First-principles data

At the PET-MAD-S 1.6 (machine-learned potential) level, HgInPS (space group R3m, No. 160) shows a bulk modulus B<sub>0</sub> of 60 GPa. At the DFT-r2SCAN level, BaSr<sub>5</sub>O<sub>2</sub>S<sub>4</sub> (space group Cm, No. 8) shows an E<sub>f</sub> of -2.53 eV/atom. At the DFT (LDA) level, MnPd2Pb (space group Fm-3m) shows an average DOS within approximately ±0.2 eV of the Fermi level of 0.566 states/eV per atom, an average electron speed at the Fermi level of 5.420 10⁵ m/s, a DOS spin polarization near E<sub>F</sub> of -6.91 % and a max. atomic spin moment m<sub>s</sub> of 3.936 μB. According to DFT-PBEsol, Ge<sub>2</sub>C (space group I-4m2, No. 119) has an E<sub>f</sub> of 0.53 eV/atom.